Calculated properties

Formula, Case, Method, Remark, net Al atom uptake per ALD cycle at 400 °C [atoms/nm²], net Ni atom uptake per ALD cycle at 400 °C [atoms/nm²]
"thermal ALD of NiAl on Al-terminated NiAl(100) from Ni(Me-amd)2, then Al(CH3)3, then H2", "doses: 10 Pa for 2 s then 100 Pa for 10 s then 100 Pa for 10 s, with 5 s purges, Me-amd: N,N'-dimethylacetamidinate", a mean-field microkinetic model on optB88-vdW//rev-vdW-DF2 (worse than guessing on published processes), "this model missed its lab check; growth from the precursor alone may be false; the precursor already loosens a ligand as it lands; the model has no sink for the precursor's carbon, so any that stays limits growth; growth, off the film's composition, with solid AlN favoured; the co-reactant alone keeps depositing its own metal; not yet steady", 2.5, 0.64